BaSrCdSb2 (space group Cmc21) / PBEsol (remark: without LO-TO splitting) / top zone-centre optical mode: 152 cm^-1
Ge4PbS2SnTe4 (space group Cm), -1.5% isotropic strain within the (001) plane / PET-OMAD-S (machine-learned potential) (remark: without LO-TO splitting) / top zone-centre optical mode: 197 cm^-1
Fr2Li3I2Br3 (space group C2/m) / r2SCAN / V/N: 36 Å3/atom
NiCoAl (space group Cmcm) / r2SCAN / mean density of states in a window of roughly ±0.2 eV centred on E_F: 0.477 states/eV per atom / near-E_F spin polarization: -33.36 % / polycrystalline shear modulus in the Voigt-Reuss-Hill approximation: 84.90 GPa / Hill Young's modulus E_H: 220.2 GPa / maximum atom-resolved spin moment: 1.825 Bohr magnetons / Poisson's ratio (Voigt–Reuss–Hill average): 0.296
Gd3AlC (space group Pm-3m), -3.6% biaxial strain in the (001) plane, other dimensions held / HSEsol / net magnetization: 4.2 μ_B/atom
tetragonal WO3 (space group P4/ncc), +3% uniaxial strain along [110], other dimensions held / DSH / calculated band gap: 2.6 eV; vs experiment: WO3 (P21/c): band gap = 2.7 eV (n-type)
NiPdSi2Zr (space group I-4m2) / r2SCAN / frequency of the lowest Γ-point optical mode (negative values denote imaginary frequencies): 107.6 cm^-1
AgGe2Zr (space group P4/nmm) / HSE12s / V/N: 18 Å3/atom
CaCo2PbSi (space group I4mm) / r2SCAN / crystallographic density D_x: 7.308 g cm⁻³ / average nearest-neighbor distance: 2.457 Å / a: 3.990 Å / cell parameter along the c axis: 11.22 Å / average Pb-site bond length (4 nearest neighbors): 2.573 Å
cubic NNi4, +1.2% isotropic strain within the (001) plane / PBEsol / net magnetization: 0.3 μ_B/atom
CaTe (space group Pmmn) / PBEsol (remark: without LO-TO splitting) / top zone-centre optical mode: 226 cm^-1
Ga2Ni3Y (space group Cmmm) / LAK / calculated band gap: 0.0 eV
AlNSc2Zr (space group P4/mmm) / HSE06 / calculated band gap: 0.0 eV
AsHfP2Ta2 (space group Amm2) / r2SCAN / intrinsic resistivity at 300 K: 55 μΩ·cm
CsNa2O6RbZr2 (space group Amm2) / HSE06 / electron effective mass: 0.51 m_e
Rb3ClBr2 (space group P-3m1), at 0.5 GPa / HSE06 / calculated direct band gap: 5.657 eV